First-principles data

compound  space group  method  result
Ca5Mg  P-62m  r²SCAN  lattice constant a 6.608 Å; lattice constant c 6.184 Å
MoNb3CN2  Immm  PBEsol  formation energy -0.88 eV per atom